First-principles data

single gas-phase pair of neutral He and Fe atoms, lowest-energy electronic solution found, interaction potential in units of the bare nucleus–nucleus Coulomb energy by scalar-relativistic r2SCAN (remark: not checked against measurements) => screening function at an interatomic distance of 1.2 Å 0.00656, screening function at an interatomic distance of 1.3 Å 0.00494, screening function at an interatomic distance of 1.4 Å 0.00357, screening function at an interatomic distance of 1.5 Å 0.00270, screening function at an interatomic distance of 1.6 Å 0.00214, screening function at an interatomic distance of 1.8 Å 0.00141